DFT results

Formula & Case & Functional & Remark & Result \\
\hline
Sc solute at the bcc Mo Σ5 (001) twist grain boundary & solute on the Mo site 1.7 Å away from the interface plane, boundary area of 0.99 nm² per solute atom & r2SCAN meta-GGA & this method missed its lab check & segregation energy relative to a substitutional site in bulk Mo (negative = favorable segregation) -0.21 eV \\
interfacial Pd in the Mo(110)/Ti-TiN(111) coincidence interface (Ti-terminated TiN) & substituting on the most compressed Mo site, one solute atom per 0.98 nm², matched at 14:13 surface cells, rotated by 0.8°, TiN strained by 0.2% and -2.7% & r2SCAN meta-GGA & not checked against measurements; an idealized interface, with no sites tried inside the TiN & segregation energy relative to a substitutional site in bulk Mo (negative = favorable segregation) 0.04 eV \\
Ag at the coincidence interface of Mo(110) with N-terminated WC-type TaN(0001) & one solute atom per 1.05 nm², matched at 15:14 surface cells, rotated by 0.4°, TaN strained by 1.4% and -0.7% & RPBE & not checked against measurements; an idealized interface, with no sites tried inside the TaN & min E$_{seg}$ vs. substitutional solute in bulk Mo (E$_{seg}$ < 0: segregation favored) -0.46 eV \\
Co at the coincidence interface of Mo(110) with Ru(0001) & substituting on the most compressed Mo site, one solute atom per 1.05 nm², matched at 15:16 surface cells, rotated by 24.7°, Ru strained by 3% and 0.9% & r2SCAN meta-GGA & not checked against measurements; an idealized interface, with no sites tried inside the Ru & segregation energy relative to a substitutional site in bulk Mo (negative = favorable segregation) -0.18 eV \\